First-principles data

At the r²SCAN+rVV10 level, a slab model of the monoclinic Hf0.5Zr0.5O2 (011) surface (P21/c, free-standing, 8 cation layers) (alternate-plane Hf/Zr ordering, N-for-O substitution at 1 × (2 for 3) per 38 Å² of each face) (remark: not checked against measurements) shows an average bond length of 3-fold coordinated O at the surface with the lower vacuum level of 2.15 Å and an average Bader charge QB of oxygen with 3 neighbouring cations at the face where the vacuum level is lower of -1.35 e.